At the DFT-PBEsol level, In4Ga4Se6TeS [Amm2] (remark: doubtful: it includes the strain energy of another functional's geometry) shows an E$_{f}$ of -0.43 eV/atom.
At the DFT-PBE level, ordered Sn$_{0.25}$Si$_{0.75}$O$_{2}$ [C2] (remark: doubtful: it includes the strain energy of another functional's geometry) shows an E$_{f}$ of -2.34 eV/atom.
At the BLYP level, Hf3Al3C5 [P63/mmc] (remark: doubtful: it includes the strain energy of another functional's geometry) shows an E$_{f}$ of -0.78 eV/atom.
According to DFT-PBEsol, PtRuS$_{4}$ [Cmmm] has an E$_{f}$ of -0.21 eV/atom.
At the PET-OMat-S (machine-learned potential) level, Ge3SSeTe [I4mm, no. 107] shows an E$_{f}$ of -0.14 eV/atom.
According to PET-OMAD-S+D3(BJ) (machine-learned potential), ordered ZrS$_{1.5}$Se$_{0.5}$ [P3m1] has an E$_{f}$ of -1.60 eV/atom.
At the MACE-MPA-0 (machine-learned potential) level, ordered Ba$_{0.5}$Sr$_{0.5}$O [R$\bar{3}$m] shows an E$_{f}$ of -2.01 eV/atom.
According to DFT-PBEsol, Cr2CGe MAX phase [P63/mmc] (remark: doubtful: it includes the strain energy of another functional's geometry) has an E$_{f}$ of -0.13 eV/atom.
According to PET-OMAD-S (machine-learned potential), ordered Cd$_{0.75}$Hg$_{0.25}$S [P3m1] has an E$_{f}$ of -0.52 eV/atom.
According to MACE-MPA-0+D3(BJ) (machine-learned potential), ordered Ge$_{1.5}$Si$_{1.5}$N$_{4}$ [R3] has an E$_{f}$ of -0.64 eV/atom.
According to PBE+D3(BJ), MoNb$_{3}$S$_{7}$Se [P3m1] has an E$_{f}$ of -1.10 eV/atom.
According to DFT-PBE, AlNiLi$_{2}$O$_{4}$ [C2/m] (remark: doubtful: it includes the strain energy of another functional's geometry) has an E$_{f}$ of -2.05 eV/atom.
According to PET-MAD-S 1.6 (machine-learned potential), ordered Si$_{0.5}$Sn$_{0.5}$ [P3m1] has an E$_{f}$ of 0.21 eV/atom.
At the revPBE level, Au$_{2}$NiO$_{4}$ [I4$_{1}$/a] (remark: doubtful: it includes the strain energy of another functional's geometry) shows an E$_{f}$ of -0.04 eV/atom.
According to DFT-PBE, Nb3Co8Al [R3m] has an E$_{f}$ of -0.20 eV/atom.
At the DFT-PBE level, SnHfPb$_{2}$O$_{6}$ [P4/mmm] shows an E$_{f}$ of -1.93 eV/atom.